Computed values

thermal ALD of Mo2N on Mo/N-terminated β-Mo2N(001) from MoOCl4, then (CH3)3CNH2, doses: 10 Pa for 2 s then 100 Pa for 10 s, with 5 s purges; a mean-field microkinetic model on RPBE//rev-vdW-DF2 (worse than guessing on published processes) (remark: this model missed its lab check; the model lacks some of a nitride's states, so a lack of growth may be false; no growth of Mo2N, with solid MoCl2 favoured; that may be false, as this functional puts deposition too far uphill); net per-cycle Mo growth at 100 °C: 0.00 atoms/nm²; net per-cycle N growth at 100 °C: 0.00 atoms/nm²; net per-cycle Mo growth at 200 °C: 0.00 atoms/nm²; net per-cycle N growth at 200 °C: 0.00 atoms/nm²; net per-cycle Mo growth at 300 °C: 0.00 atoms/nm²; net per-cycle N growth at 300 °C: 0.00 atoms/nm²
thermal atomic layer deposition of Mo on Mo(111) from MoO<sub>2</sub>Br<sub>2</sub> and H<sub>2</sub>O, with MoO<sub>2</sub>Br<sub>2</sub> dosed first, doses: 10 Pa for 2 s then 100 Pa for 10 s, with 5 s purges; a mean-field microkinetic model on RPBE//rev-vdW-DF2 (worse than guessing on published processes) (remark: this model missed its lab check; a real surface may go on oxidising; saturation is unsure, as dense layers rebuild the surface; etching; that may be false, as this functional puts deposition too far uphill; etching may be this functional's error); net per-cycle Mo growth at 400 °C: -3.7 atoms/nm²